Computed values

[GGA-PBE] chalcopyrite MgSnP2 (remark: doubtful): low-frequency dielectric constant = 12
[PET-MAD-S 1.6 (machine-learned potential)] orthorhombic CsAlSeTe [#69], under uniaxial strain of -1.5% in the [010] direction: energy relative to the unstrained structure = 0.462 meV/atom, σ (uniaxial, tension positive) = -0.292 GPa
[GW (G₀W₀@PBE)] orthorhombic gallium mononitride [#42]: theoretical band gap Eg = 1.7 eV [measured: GaN (cubic): band gap 3.28 eV (direct, extrapolated to 0 K)]
[LDA] hexagonal ReSSe [#187], in the unit cell of WSSe: average DOS within approximately ±0.2 eV of the Fermi level = 0.900 states/eV per atom, maximum local spin moment = 0.000 Bohr magnetons
[LDA] vanadium(IV) telluride, two-dimensional crystal, +2.25% in-plane uniaxial strain perpendicular to the shortest lattice vector: work function Φ = 4.9 eV
[MACE-MPA-0 (machine-learned potential)] monoclinic LaScTiBiO6 [#6], at 4 gigapascals: cell volume per atom = 14 Å³ per atom
[GGA-PBEsol] trigonal InB2Sb3 [#156], at 1.5 gigapascals: cell volume per atom = 22 Å³ per atom
[mBJ] monoclinic Pb3Zn2SeTe4 [#12]: hole effective mass (harmonic mean over directions) = 0.559 m0